- I-4 Cu2ZnSnS4(001) covered by P-421m BaTe3(001): r2SCAN+rVV10 with HSE06 band edges VBO (BaTe3 relative to Cu2ZnSnS4) -0.306 eV, CBO (BaTe3 relative to Cu2ZnSnS4) -0.253 eV
- B2 CdCa (110) in Pm-3m, cubic: r2SCAN surface energy γ 0.68 J/m^2
- P63/mmc RhTe(10-10) on top of P63mc InN(11-20): r2SCAN+rVV10 (remark: this method failed a lab check: work of separation) ideal work of separation 0.714 J/m^2
- I41md TaAs(001) on top of P42/nmc ZrO2(001): r2SCAN+rVV10 (remark: this method failed a lab check: work of separation) ideal work of separation 0.633 J/m^2